Calculated properties

[r2SCAN] tetragonal ZrNi2Sb2 (space group I4/mmm): E_f = -0.24 eV per atom
[HSE06] rhombohedral HfNb2Si2C5 (space group R3m) (remark: doubtful: it includes the strain energy of another functional's geometry): E_f = 0.02 eV per atom
[PET-OMAD-S (machine-learned potential)] tetragonal LaAuGa6 (space group P4/mmm): E_f = -0.38 eV per atom
[PET-MAD-S 1.6 (machine-learned potential)] monoclinic Hf2Nb2Si3 (space group C2/m): E_f = -0.46 eV per atom
[MACE-MPA-0 (machine-learned potential)] tetragonal ScCd2TaO6 (space group P4/mmm): E_f = -2.26 eV per atom
[PBEsol] tetragonal Fe6SiGe (space group P4/mmm), moments aligned ferromagnetically: E_f = -0.28 eV per atom
[PET-OMAD-S (machine-learned potential)] orthorhombic Sn2Ge3Se2Te3 (space group Imm2): E_f = -0.21 eV per atom
[PBEsol] rhombohedral KYIn2Cl6 (space group R3), R3 atomic arrangement with 70% mixed pairs (remark: doubtful: it relaxed to a cell whose proportions differ from the given one's by over 8%): E_f = -1.67 eV per atom